Compound & Symmetry & Method & net magnetic moment μ [Bohr magnetons per atom] \\
\hline
nickel orthotellurate (Ni$_3$TeO$_6$) & #146 & vdW-DF3-opt2 & 0.20 \\